Li<sub>3</sub>NaH<sub>4</sub> (Pm-3m, No. 221) by PW91 => E<sub>mix</sub> (ref. LiH and NaH, both Fm-3m) 61.55 meV/atom
LiNa<sub>3</sub>H<sub>4</sub> (Pm-3m, No. 221) by PBEsol (remark: doubtful: the cell and its end members may not have kept one structure) => E<sub>mix</sub> (ref. LiH and NaH, both Fm-3m) 42.65 meV/atom
LiNaH<sub>2</sub> (P4/mmm, No. 123) by WC (remark: doubtful: it includes the strain energy of another functional's geometry) => E<sub>mix</sub> (ref. LiH and NaH, both Fm-3m) 65.03 meV/atom